Calculated properties

Calculations on a (100) film of VRh2 (about 10 Å thick, with Pt for the outermost Rh) with DFT-PBEsol yield a DOS within ~0.2 eV of EF of 1.049 states/eV per atom.
With HSE12s, we obtain for the (110) surface of MnSn4Te5 (I4) (20.7 Å film) (remark: not the ground state) a highest spin moment of any atom of 4.742 Bohr magnetons.
With r²SCAN+rVV10, we obtain for the Ta_W defect (site 2 of 3) in ordered W0.75Mo0.25Se0.75Te1.25 (Cm) (substituted fraction x = 1/6) (remark: doubtful: the moment doesn't fit the electron count, so bands are partly filled on this k-mesh) a total magnetization of the cell of 0.750 Bohr magnetons and a highest spin moment of any atom of 0.166 Bohr magnetons.
With HSEsol, we obtain for a (1 0 0)-oriented RuRb2Cl5Br surface (I4mm) (14.1 Å thick) an ionization energy of 7.1 eV.